Q: What does MACE-MPA-0 (machine-learned potential) give for NiAs2O6 (P-31m) (+2% (0001) biaxial strain)?
A: The strain energy is 10.95 meV/atom and the mean in-plane normal stress in the tension-positive convention is 8.274 GPa.